Computed values

r²SCAN+rVV10 run on cubic rocksalt (B1) AlN with zinc and silicon substituting 8.33% and 8.33% of the cations, respectively, stress-free, Al₄₀Zn₄Si₄N₄₈ SQS supercell, one configuration (remark: this method missed its lab check) finished: ΔE relative to wurtzite = 380.6 meV per formula unit
HSE06 ΔSCF on r²SCAN geometries run on cubic diamond (carbon), nearest-neighbor Si(C)–Cᵢ pair, charge -2, atom: Si with 5 C at 1.74 to 1.95 Å, part of the defect (remark: such values missed their lab check; the frozen core may make Si's shifts 10 to 20% too large) finished: ΔE_B(Si 2p) relative to Si_C (q = 0) = -2.55 eV